Computed values

DD-r2SCAN predicts that a vacancy on the oxygen sublattice neighboring a lithium dopant on a gallium site (V<sub>O</sub>–Li<sub>Ga</sub>) in beta-gallia (CN(Ga site) = 6 O at 2.00 Å on average, CN(O site) = 3 Ga at 1.87 Å on average, total moment 1 μ_B in the -1 charge state and 0 μ_B in the -2 charge state, using the metastable structure of the -1 charge state) (remark: one charge is never the lowest (negative U); such barriers missed their lab check, and real ones can be far lower) has a classical thermal barrier for electron capture from the 1D configuration-coordinate model, starting charge state -1 of 0.07 eV and a nonradiative electron capture barrier in the Marcus approximation, charge state -1 before capture of 0.09 eV. DFT-HSE06 predicts that a gallium dopant on a zirconium site (Ga<sub>Zr</sub>) in monoclinic zirconium oxide (P2<sub>1</sub>/c) (spin-polarized, total moment 1 μB at charge state 0 and 0 μB at charge state -1) (remark: the same atoms are lower as another defect; such barriers missed their lab check, and real ones can be far lower) has a classical thermal barrier for electron capture from the 1D configuration-coordinate model, starting charge state 0 of 2.29 eV. DD-r2SCAN predicts that a vacancy of Ti in anatase TiO2 (I41/amd) (net spin 1 μB at charge -1 and 0 μB at charge -2, in a metastable form at charge -2) (remark: one charge is never the lowest (negative U); the host also self-traps holes; from an extrapolated curve; such barriers missed their lab check, and real ones can be far lower) has a ΔE<sub>b</sub> for hole capture, q = -2 (classical, from potential energy curves along the configuration coordinate) of 0.16 eV. DD-r2SCAN gives a carbon dopant on an oxygen site (C<sub>O</sub>) in ordered Hf<sub>0.5</sub>Zr<sub>0.5</sub>O<sub>2</sub> (Pc) (2Hf+2Zr-coordinated O site (mean 2.19 Å), net spin polarization 0 μB in the +4 charge state and 1 μB in the +3 charge state, +4 state taken in its metastable configuration) (remark: it has rearranged away from the named sites; the host also self-traps holes; such barriers missed their lab check, and real ones can be far lower) a ΔE<sub>b</sub> for hole capture, q = +3 (classical, from potential energy curves along the configuration coordinate) of 0.32 eV and a Marcus activation energy for hole capture by the defect in charge state +3 of 0.24 eV. DFT-r2SCAN gives a vacancy on the oxygen sublattice neighboring a scandium dopant on a hafnium site (V<sub>O</sub>–Sc<sub>Hf</sub>) in monoclinic hafnium dioxide (O site type: 3 × Hf at mean 2.08 Å, spin polarization 1 μB at q = 0 and 0 μB at q = -1, metastable minimum used for q = -1) (remark: the host also self-traps holes; such barriers missed their lab check, and real ones can be far lower) a ΔE<sub>b</sub> for hole capture, q = -1 (classical, from potential energy curves along the configuration coordinate) of 2.28 eV and a Marcus activation energy for hole capture by the defect in charge state -1 of 2.44 eV. HISS predicts that a vacancy on the oxygen sublattice neighboring a lanthanum dopant on an aluminum site (V<sub>O</sub>–La<sub>Al</sub>) in corundum (aluminium oxide) (net magnetization 0 μB (q = +2), 1 μB (q = +1), metastable geometry for q = +2) (remark: such barriers missed their lab check, and real ones can be far lower) has a classical thermal barrier for electron capture from the 1D configuration-coordinate model, starting charge state +2 of 2.14 eV, a nonradiative electron capture barrier in the Marcus approximation, charge state +2 before capture of 1.89 eV, a ΔE<sub>b</sub> for hole capture, q = +1 (classical, from potential energy curves along the configuration coordinate) of 1.59 eV and a Marcus activation energy for hole capture by the defect in charge state +1 of 1.49 eV. HISS predicts that a substitutional titanium impurity (Ti<sub>C</sub>) in diamond (carbon) (spin-polarized, total moment 1 μB at charge state +1 and 0 μB at charge state 0) (remark: such barriers missed their lab check, and real ones can be far lower) has a ΔE<sub>b</sub> for hole capture, q = 0 (classical, from potential energy curves along the configuration coordinate) of 0.00 eV and a Marcus activation energy for hole capture by the defect in charge state 0 of 0.00 eV. DD-r2SCAN predicts that a cobalt dopant on a hafnium site (Co<sub>Hf</sub>) in hafnon (hafnium orthosilicate) (spin-polarized, total moment 3 μB at charge state -2 and 2 μB at charge state -3) (remark: a real capture probably passes through an excited state; such barriers missed their lab check, and real ones can be far lower) has a classical thermal barrier for electron capture from the 1D configuration-coordinate model, starting charge state -2 of 0.11 eV and a nonradiative electron capture barrier in the Marcus approximation, charge state -2 before capture of 0.11 eV. DFT-r2SCAN predicts that Cu on Al's site in rhombohedral LaAlO3 (R-3c) (net spin 1 μB at charge -1 and 0 μB at charge -2) (remark: from an extrapolated curve; such barriers missed their lab check, and real ones can be far lower) has a ΔE<sub>b</sub> for hole capture, q = -2 (classical, from potential energy curves along the configuration coordinate) of 1.38 eV. DFT-HSE06 gives boron in an interstitial position (B<sub>i</sub>) in low quartz (silicon dioxide) (net magnetization 0 μB (q = +1), 1 μB (q = 0), metastable geometry for q = +1) (remark: one charge is never the lowest (negative U); from an extrapolated curve; such barriers missed their lab check, and real ones can be far lower) a classical thermal barrier for electron capture from the 1D configuration-coordinate model, starting charge state +1 of 0.45 eV. DFT-r2SCAN predicts that a manganese dopant on a boron site (Mn<sub>B</sub>) in zinc blende boron arsenide (spin-polarized, total moment 4 μB at charge state 0 and 5 μB at charge state -1) (remark: from an extrapolated curve; such barriers missed their lab check, and real ones can be far lower) has a ΔE<sub>b</sub> for hole capture, q = -1 (classical, from potential energy curves along the configuration coordinate) of 0.97 eV. DFT-HSE06 gives a vacancy on the silicon sublattice neighboring a phosphorus dopant on a silicon site (V<sub>Si</sub>–P<sub>Si</sub>) in zinc blende Si<sub>0.5</sub>Ge<sub>0.5</sub> (F-43m) (atomically ordered alloy, net magnetization 1 μB/cell (q = 0), 2 μB/cell (q = -1)) (remark: the spin is unsure; the same atoms are lower as another defect; from an extrapolated curve; such barriers missed their lab check, and real ones can be far lower) a classical thermal barrier for electron capture from the 1D configuration-coordinate model, starting charge state 0 of 0.47 eV. DFT-r2SCAN predicts that Tc on Al's site in wurtzite AlN (P63mc) (net spin 1 μB at charge +1 and 0 μB at charge 0) (remark: from an extrapolated curve; such barriers missed their lab check, and real ones can be far lower) has a ΔE<sub>b</sub> for hole capture, q = 0 (classical, from potential energy curves along the configuration coordinate) of 1.18 eV. DFT-HSE06 predicts that P on O's site in wurtzite ZnO (P63mc) (net spin 0 μB at charge +3 and 1 μB at charge +2, in a metastable form at charge +3) (remark: the same atoms are lower as another defect; a lower electronic state was found; it has rearranged away from the named sites; one charge is never the lowest (negative U); one vibration describes it poorly; such barriers missed their lab check, and real ones can be far lower) has a ΔE<sub>b</sub> for hole capture, q = +2 (classical, from potential energy curves along the configuration coordinate) of 0.34 eV. DD-r2SCAN predicts that boron on the nitrogen site (B<sub>N</sub>) in cubic boron nitride (spin-polarized, total moment 1 μB at charge state -1 and 0 μB at charge state -2) (remark: such barriers missed their lab check, and real ones can be far lower) has a classical thermal barrier for electron capture from the 1D configuration-coordinate model, starting charge state -1 of 0.76 eV and a nonradiative electron capture barrier in the Marcus approximation, charge state -1 before capture of 0.76 eV. DFT-HSE06 gives a vacancy on the gallium sublattice neighboring an iron dopant on a gallium site (V<sub>Ga</sub>–Fe<sub>Ga</sub>) in wurtzite gallium(III) nitride (P6<sub>3</sub>mc) (net magnetization 6 μB (q = -2), 5 μB (q = -3), metastable geometry for q = -3) (remark: the spin is unsure; the carrier changes its orbital on the way; such barriers missed their lab check, and real ones can be far lower) a classical thermal barrier for electron capture from the 1D configuration-coordinate model, starting charge state -2 of 0.04 eV, a nonradiative electron capture barrier in the Marcus approximation, charge state -2 before capture of 0.07 eV and a Marcus activation energy for hole capture by the defect in charge state -3 of 1.08 eV. HISS gives As on Ga's site in zinc-blende GaP (F-43m) (net spin 0 μB at charge +2 and 1 μB at charge +1) (remark: the same atoms are lower as another defect; from an extrapolated curve; such barriers missed their lab check, and real ones can be far lower) a classical thermal barrier for electron capture from the 1D configuration-coordinate model, starting charge state +2 of 1.80 eV. HISS predicts that N on O's site in rutile SnO2 (P42/mnm) (net spin 0 μB at charge +5 and 1 μB at charge +4) (remark: it has rearranged away from the named sites; the same atoms are lower as another defect; an unsure charge correction; from an extrapolated curve; such barriers missed their lab check, and real ones can be far lower) has a classical thermal barrier for electron capture from the 1D configuration-coordinate model, starting charge state +5 of 0.34 eV. DD-r2SCAN predicts that a substitutional nitrogen impurity neighboring a substitutional germanium impurity (N<sub>Si</sub>–Ge<sub>Si</sub>) in diamond cubic silicon (spin-polarized, total moment 1 μB at charge state 0 and 0 μB at charge state -1) (remark: from an extrapolated curve; such barriers missed their lab check, and real ones can be far lower) has a ΔE<sub>b</sub> for hole capture, q = -1 (classical, from potential energy curves along the configuration coordinate) of 0.29 eV. DFT-r2SCAN predicts that a copper dopant on a silicon site (Cu<sub>Si</sub>) in 3C-silicon carbide (spin-polarized, total moment 2 μB at charge state -1 and 1 μB at charge state -2) (remark: the spin is unsure; such barriers missed their lab check, and real ones can be far lower) has a classical thermal barrier for electron capture from the 1D configuration-coordinate model, starting charge state -1 of 0.04 eV, a nonradiative electron capture barrier in the Marcus approximation, charge state -1 before capture of 0.04 eV and a Marcus activation energy for hole capture by the defect in charge state -2 of 2.18 eV. DFT-r2SCAN gives a selenium dopant on an oxygen site (Se<sub>O</sub>) in c-indium sesquioxide (net magnetization 1 μB (q = +3), 0 μB (q = +2), metastable geometry for q = +3) (remark: it has rearranged away from the named sites; one charge is never the lowest (negative U); one charge would lose its carrier to a band; such barriers missed their lab check, and real ones can be far lower) a classical thermal barrier for electron capture from the 1D configuration-coordinate model, starting charge state +3 of 0.66 eV. DD-r2SCAN predicts that a vacancy on the gallium sublattice neighboring zinc on the gallium site (V<sub>Ga</sub>–Zn<sub>Ga</sub>) in IGZO (P2/m) (ordered cations, spin moment of 0 μB in the -2 charge state and 1 μB in the -3 charge state, with the -2 state in a metastable geometry) (remark: one charge is never the lowest (negative U); may be a broken-symmetry spin state; the pair isn't bound at some charges; the carrier changes its orbital on the way; from an extrapolated curve; such barriers missed their lab check, and real ones can be far lower) has a ΔE<sub>b</sub> for hole capture, q = -3 (classical, from potential energy curves along the configuration coordinate) of 0.18 eV. DD-r2SCAN predicts that Mn on Ti's site in tetragonal SrTiO3 (I4/mcm) (net spin 3 μB at charge 0 and 4 μB at charge -1) (remark: depends on the cell's size; may include a distortion of the host itself; such barriers missed their lab check, and real ones can be far lower) has a classical thermal barrier for electron capture from the 1D configuration-coordinate model, starting charge state 0 of 0.00 eV, a nonradiative electron capture barrier in the Marcus approximation, charge state 0 before capture of 0.00 eV, a ΔE<sub>b</sub> for hole capture, q = -1 (classical, from potential energy curves along the configuration coordinate) of 0.29 eV and a Marcus activation energy for hole capture by the defect in charge state -1 of 0.18 eV. DFT-HSE06 predicts that hydrogen in an interstitial position neighboring an oxygen dopant on a nitrogen site (H<sub>i</sub>–O<sub>N</sub>) in β-silicon nitride (N site surrounded by 3 Si atoms averaging 1.73 Å away, m<sub>tot</sub>(q = +2) = 0 μB, m<sub>tot</sub>(q = +1) = 1 μB) (remark: one charge is never the lowest (negative U); the pair isn't bound at some charges; the carrier changes its orbital on the way; from an extrapolated curve; such barriers missed their lab check, and real ones can be far lower) has a classical thermal barrier for electron capture from the 1D configuration-coordinate model, starting charge state +2 of 0.01 eV, a nonradiative electron capture barrier in the Marcus approximation, charge state +2 before capture of 0.01 eV and a Marcus activation energy for hole capture by the defect in charge state +1 of 0.54 eV.